First-principles data

Crystal  Space group  System  Method  Remark  Result
reaction Ru(dmbd)(CO)3* → Ru(CH3C(CH)C(CH2)CH3)(CO)3* + H* on Ru(10-15) precovered with 1.2 dmbd per nm²  -  1.69 nm² cell, dmbd: 2,3-dimethylbutadiene  rev-vdW-DF2  this method missed its lab check on clean surfaces' barriers; the clean surface was searched harder than the layer; it binds differently on the clean surface  energy of the transition state less that on the clean surface, both relative to the gas 0.61 eV
amorphous mixed oxide of indium, gallium and zinc in the atomic proportions 2:3:1  -  O atom (bonded to 4 Ga; 2.53 Å from the defect) at an O vacancy holding one H (charge -1; as H on metal; the missing O was bonded to 1 In, 2 Ga and 1 Zn; nearest metals In at 1.6 Å, Ga at 2.0 Å, Ga at 2.1 Å, Zn at 2.7 Å and Ga at 3.5 Å)  HSE06 on r2SCAN geometries  such values missed their lab check; a learned potential made the glass; it may ionize in a larger cell; metals trap two of the electrons, and in HSE06 such forms are almost never as stable as charge +1  quadrupole coupling C_Q of ¹⁷O 3.93 MHz
GaN (gallium(III) nitride)  -  pair made of an interstitial F atom and an In-for-Ga substitution (Fᵢ–In_Ga), charge -1, Cs symmetry, local vibrational mode: the 4th highest of 7 found about its light atoms, mostly of atoms other than the defect's F, in a phonon gap  r²SCAN  further local modes may be missing  share of the mode's kinetic energy (on an N 2.33 Å from the defect's F) 0.22; share of the mode's kinetic energy (on an N 2.32 Å from the defect's F, the higher in share of 2 such) 0.17; share of the mode's kinetic energy (on an N 2.32 Å from the defect's F, the lower in share of 2 such) 0.14
Mn_3 cluster on a 1T-PtSe₂ monolayer  -  -  r2SCAN+rVV10  a lower structure may have been missed; this method missed its lab check; reactions weren't searched for, so a lower one may exist  energy of a form that breaks surface bonds, relative to the lowest intact form -5.77 eV
HfN (hafnium mononitride)  Fm3̄m, cubic  vacancy-mediated Zr diffusion, substitutional on the Hf site, paired with V_Hf  optB86b-vdW on r2SCAN geometries  not checked against measurements; activation energies built on it missed their lab check  migration barrier (in all three dimensions) 4.77 eV; top of the highest hop in which the guest moves (above the lowest guest-vacancy pair) 4.74 eV
N₂ on Al-terminated Ni₂Al₃(101̄1)  -  -  rev-vdW-DF2  this method missed its lab check  adsorption energy (negative if bound) -1.24 eV; formation energy (against NH3(g) and H2(g)) 0.44 eV
reaction MoO2I2(g) + 2 N2H4(g) → Mo(s) + 2 H2(g) + I2(g) + 2 N2(g) + 2 H2O(g)  -  -  r2SCAN+rVV10//rev-vdW-DF2  this method missed its lab check, putting depositions too far uphill  electronic reaction energy 0.38 eV; reaction free energy with each gas at 1 bar (200 °C) -2.67 eV; reaction free energy with each gas at 1 bar (300 °C) -3.18 eV; reaction free energy with each gas at 1 bar (400 °C) -3.69 eV
α-cristobalite SiO2(101) with 4.9 single silanols per nm²  -  band of the skeletal bend at CH bonded to two C and Ir (mixed with the antisymmetric Ir-C stretch of CH bonded to two C and Ir; the 2nd highest in wavenumber of 4 such; 2 modes per cell) at the reacting site after the step O-H* + Ir(MeCp)(chd) → O-Ir(chd)* + MeCpH (chd = 1,3-cyclohexadiene), 1.6 nm² cell  r2SCAN+rVV10  the product may have lower forms; less sure, as it couples to atoms that were held  share of the named motion in the band 42 %
ordered AlSb₀.₇₅As₀.₂₅  P4̄3m, cubic  Ge-for-Sb substitution (Ge_Sb), chemically ordered alloy, elemental reservoirs (Δμ_i = 0 for all species)  HSE  not checked against measurements  formation energy with Fermi level in mid gap 0.78 eV; most stable charge with Fermi level in mid gap -1 e; formation energy with Fermi level at valence band top (charge 0) 1.26 eV; formation energy with Fermi level at valence band top (charge -1) 1.49 eV
P42/nmc tetragonal Hf₀.₅Zr₀.₅O₂ containing 3.12% barium and 6.25% tantalum on the metal sites  -  fully relaxed Zr₁₅Hf₁₄Ta₂BaO₆₄ supercell, one special quasi-random structure  HSE  not checked against measurements; the tetragonal cell is distorted, and is tetragonal only on average  calculated band gap (counting any defect levels) 5.49 eV
Si-O bond breaking by H₃PO₄(aq) in SiO₂ modeled as a Si(OSiH₃)F₂-OSiH₃ cluster  -  plus 4 explicit H2O, etchant conc. 1 M, proceeding associatively  r2SCAN-D4/SMD//B3LYP-D4  this method missed its lab check; in ωB97M-V/SMD it lies below a neighboring minimum, so is no barrier from that side  Gibbs energy of the second transition state relative to the separated reactants (H transfer, 25 °C) 36.6 kJ/mol
(010)-oriented monoclinic HfO₂ between (110)-oriented molybdenum electrodes with an additional 5.6 oxygen atoms per square nanometre  -  Si on Mo's site (0.4 Å into the electrode from the electrode's outer plane; nearest its centre are Si at 0.0 Å, Mo at 2.5 Å and Mo at 2.5 Å) in a stack  PBEsol on r2SCAN geometries  atoms' shifts narrowly missed their lab check; one small model of the interface; includes a wider rearrangement of the stack  initial-state O 1s binding-energy shift caused by the defect (one atom 2.9 Å from the defect's centre) -0.31 eV; initial-state Mo 3d binding-energy shift caused by the defect (one atom 3.1 Å from the defect's centre, the lower in value of 2 sorts there) -0.15 eV; initial-state Mo 3d binding-energy shift caused by the defect (one atom 3.1 Å from the defect's centre, the higher in value of 2 sorts there) -0.05 eV; initial-state Mo 3d binding-energy shift caused by the defect (one atom 3.3 Å from the defect's centre) 0.13 eV; initial-state O 1s binding-energy shift caused by the defect (one atom 3.4 Å from the defect's centre) -0.86 eV; initial-state O 1s binding-energy shift caused by the defect (one atom 3.5 Å from the defect's centre) -0.01 eV
amorphous Ga-Zn oxide (Ga:Zn = 5:1)  -  Ga atom (bonded to 4 O; to 5 O without the defect; 3.11 Å from the defect) at an O vacancy with one H 2.8 Å away (charge -1; as H on metal; the missing O was bonded to 3 Ga; the metals nearest to the vacant site are Ga at 1.5 Å, Ga at 1.6 Å, Ga at 2.3 Å, Ga at 2.9 Å and Ga at 3.1 Å)  r²SCAN  such values missed their lab check; a learned potential made the glass; metals trap two of the electrons  quadrupole coupling C_Q of ⁷¹Ga -20.5 MHz; field-gradient asymmetry η 0.81
monoclinic zirconium oxide  -  pair made of the O vacancy and a Sr-for-Zr substitution (V_O–Sr_Zr), charge -1, spin 1/2, on the O site with 3 Zr at a mean 2.09 Å, about C1 symmetry, nucleus: Zr with 7 O at 2.04 to 2.29 Å, 3.53 Å from the atom with the most spin  PBEsol on HSE06 geometries  -  net spin on the atom (in its Voronoi cell) 0.007 electrons
the reaction Co(tmeda)Cl* → Co(tmeda)* + Cl* on Co/Si-terminated CoSi2(110)  -  tmeda: tetramethylethylenediamine  RPBE//rev-vdW-DF2  only an estimate, as no saddle converged  activation barrier from the adsorbed reactant 0.18 eV
amorphous In-Ga-Zn oxide (In:Ga:Zn = 3:2:1)  -  Zn atom (bonded to 4 O; 3.38 Å from the defect) at interstitial H (charge -1; as H on metal; nearest metals Zn at 1.7 Å, In at 2.0 Å, Ga at 3.0 Å, In at 3.3 Å and Zn at 3.4 Å)  r²SCAN  such values missed their lab check; a learned potential made the glass; usually not the lowest form at this charge; includes a lasting rearrangement of the glass  quadrupole coupling C_Q of ⁶⁷Zn 14.8 MHz; field-gradient asymmetry η 0.46
H interstitial near the Si₃N₄/GaN(11̄00) interface  -  2.2 Å into the GaN layer from interface 2, coordination 1 N (q = +1) and 3 Ga (q = -1)  HSE  one site in one model; a metastable level; its rebonding leaves an atom further out short of a bond; the defect moves or rebonds away from this site; the H stays a proton, with its electrons on the stack's own atoms; this method missed its lab check  transition level above valence band of GaN (0/-1) 2.76 eV; transition level below conduction band of GaN (0/-1) 0.45 eV; transition level above valence band of amorphous Si3N4 (0/-1) 1.77 eV; transition level below conduction band of amorphous Si3N4 (0/-1) 2.68 eV
NiAl  Pm-3m  Y migration by the vacancy mechanism, on Al's site, paired with a vacancy of Al  RPBE on r2SCAN geometries  the same calculation in r2SCAN missed its lab check  activation energy of diffusion at a fixed vacancy concentration 1.32 eV
gaseous BH(PH3)  -  name: hydrido(phosphine)boron  binary-encounter-Bethe (BEB) theory on G0W0 levels//ωB97X-D3(BJ)  not checked against measurements  electron-impact ionization rate coefficient (Maxwellian electrons, kT = 2 eV) 7.8e-16 m³/s; electron-impact ionization rate coefficient (Maxwellian electrons, kT = 3 eV) 4e-15 m³/s; electron-impact ionization rate coefficient (Maxwellian electrons, kT = 5 eV) 1.8e-14 m³/s; electron-impact ionization rate coefficient (Maxwellian electrons, kT = 10 eV) 7.2e-14 m³/s
A-lanthanum(III) oxide  -  native O interstitial (Oᵢ), overall spin moment 1 μB when the defect charge is +1, 0 μB when it is 0  HISS  one charge is never the lowest (negative U); the carrier changes its orbital on the way; such barriers missed their lab check, and real ones can be far lower  Marcus capture barrier (electron capture at charge +1) 2.50 eV
fluorinated bixbyite Y₂O₃(111) at a bridging F coverage of 3.1 nm⁻²  -  O atom (in C2H3O2; bonded to C, and to Y of the surface) of reacted acetic acid (split into C2H3O2 (on Y) and H (on O)), surface concentration Γ = 0.52 nm⁻²  r2SCAN ΔSCF on r2SCAN+rVV10 geometries  not checked against measurements; other products may be lower  core-level O 1s binding-energy shift (relative to O bonded to C in gaseous AcOH) -1.41 eV; initial-state part of the O 1s shift (relative to O bonded to C in gaseous AcOH) 0.20 eV; final-state (screening) part of the O 1s shift (relative to O bonded to C in gaseous AcOH) -1.61 eV
near-interface S–H complex (S on the Si site) in Si₃N₄/Si(001)  -  at a depth of 3.3 Å in the Si from interface 1  r²SCAN  one site in one model; includes a wider rearrangement of the stack; the same calculation in HSE06 missed its lab check  transition level above valence band of Si (+1/0) 0.38 eV; transition level above valence band of Si (0/-1) 0.70 eV
Cu(acac)2* ⟶ Cu(acac)* + acac* over Al-terminated θ-CuAl₂(001) at a precoverage of 2.7 CH₃CH(CH₂)CH₃ nm⁻²  -  1.83 nm² cell, acac: acetylacetonate  harmonic transition-state theory on rev-vdW-DF2  this method missed its lab check on clean surfaces' barriers; the surface itself rearranges; the layer rearranges into a higher form than its reference, and a lower one may exist; it may split as it lands; the search may have missed a lower arrangement of the layer; may be too fast, as any rise to the separated fragments isn't counted  log10 of the forward rate constant in s⁻¹ (200 °C) 8.8; log10 of the forward rate constant in s⁻¹ (300 °C) 9.5; log10 of the forward rate constant in s⁻¹ (400 °C) 10.0
amorphous Ga-Zn oxide (Ga:Zn = 2:1)  -  O atom (bonded to 2 Ga and 1 Zn; to 2 Ga and 2 Zn without the defect; 2.52 Å from the defect) at interstitial H (charge -1; as H on metal; nearest metals Ga at 1.6 Å, Zn at 1.8 Å, Ga at 3.0 Å, Ga at 3.1 Å and Ga at 3.2 Å)  r²SCAN  not checked against measurements; a learned potential made the glass; usually not the lowest form at this charge; includes a lasting rearrangement of the glass; without the cell's charged background, about 0.2 eV higher per unit of positive charge; with the core hole its sign may differ  initial-state O 1s binding-energy shift (relative to its element's mean in the defect-free film) -0.07 eV; initial-state O 1s binding-energy shift (relative to the same atom without the defect) -0.19 eV
near-interface Si vacancy, SiO₂ on relaxed (001) Si₀.₇₅Ge₀.₂₅  -  7.9 angstroms inside the Si₀.₇₅Ge₀.₂₅ from interface 1, at a site with 1 Ge and 3 Si bonds  HISS  one site in one model; shallow levels aren't counted; the defect moves or rebonds away from this site  stable charge with the Fermi level at the VBM of Si0.75Ge0.25 1 e; stable charge with the Fermi level at the CBM of Si0.75Ge0.25 -2 e
hydroxylated m-HfO₂(1̄11) termination (per nm²: 2.3 terminal OH, 2.3 μ-OH, 2.3 H₂O)  -  Hf atom (bonded to 4 N, and to O of the surface) of intact adsorbed Hf(NEtMe)4, surface concentration Γ = 0.76 nm⁻²  HSE06 ΔSCF on r2SCAN+rVV10 geometries  not checked against measurements; at best metastable, as a reacted form is lower; a bond of the surface opens; less sure for a transition metal in a compound  core-level Hf 4f7/2 binding-energy shift (relative to Hf bonded to 4 N in gaseous Hf(NEtMe)4) 0.07 eV
amorphous Nb2O5  -  reaction Nb-O + H2 → Nb-H + H-O of one molecule with one Nb-O bond, at one 1.89 Å bond picked as typical, with the attacked Nb bonded to 7 O, and the leaving O to 2 Nb at an angle of 139° to the bond  r2SCAN+rVV10  a learned potential made the glass  zero-point correction to the energy of the molecule beside the bond before it reacts (relative to the free gas and the empty glass) 0.11 eV
hydroxylated wurtzite ZnO(10-10), with 3.0 terminal OH, 3.0 bridging OH and 3.0 H2O per nm²  -  Zr atom (in Cl3Zr; bonded to 3 Cl, and to 3 O of the surface) of the adsorbed product of the step O-H* + ZrCl4 → O-ZrCl3* + HCl, coverage 0.75 per nm²  r2SCAN ΔSCF on r2SCAN+rVV10 geometries  not checked against measurements; the product may have lower forms; less sure for a transition metal in a compound  initial-state part of the Zr 3d5/2 shift (relative to Zr bonded to 4 Cl in gaseous ZrCl4) -1.30 eV
amorphous InGaZnO4 with 6.9 OH per nm²  -  band of the antisymmetric deformation of CH3 bonded to Al (4 modes per cell) at the reacting site before the step O-H* + O-AlMe2* → (O)2AlMe* + CH4 (earlier: AlMe3 monomer binds at O-H and loses Me as CH4), 1.2 nm² cell  r2SCAN+rVV10  not checked against measurements; one small patch, and a learned potential made the glass; noisy force constants  infrared intensity (per cell, field normal to the surface) 2.2 km/mol
aqueous reaction Si(NH₂)(OH)₂-NHSiH₃ + H₂F₃⁻ (Si–N scission, SiN_x cluster model)  -  plus 3 explicit H2O, etchant conc. 1 M, proceeding associatively  B3LYP-D4/C-PCM  this method missed its lab check; probably overstates the barrier, as another protonated group would leave first; ωB97M-V's Si-N barriers are far below those from measured etch rates  Gibbs energy rise at 25 °C (between the two points that set ωB97M-V's barrier) 25.6 kJ/mol
amorphous In-Zn-O with In:Zn = 1:5  -  O atom (bonded to 1 In and 3 Zn; 3.80 Å from the defect) at interstitial H (charge -1; as a hydroxyl; nearest metals Zn at 2.4 Å, Zn at 2.6 Å, Zn at 2.7 Å, Zn at 2.9 Å and Zn at 3.0 Å)  r²SCAN  such values missed their lab check; a learned potential made the glass; it may ionize in a larger cell; metals trap two of the electrons, and in HSE06 such forms are almost never as stable as charge +1  quadrupole coupling C_Q of ¹⁷O -3.75 MHz; field-gradient asymmetry η 0.38
Si₀.₅Ge₀.₅(100) with each dimer bearing OH at its Si end and H at its Ge end, on alternating sides from dimer to dimer along the row  -  band of the Hf-O stretch of O bonded to Hf and Si (mixed with the motion of the slab's own bonds; one mode per cell) at the reacting site after the step O-H* + Hf(NMe2)4 → O-Hf(NMe2)3* + HNMe2, lateral cell size 1.2 nm²  GGA-PBEsol  not checked against measurements; one random arrangement of the alloy; the product may have lower forms; rough, from few k-points  infrared intensity (per cell, summed over both in-plane directions) 11 km/mol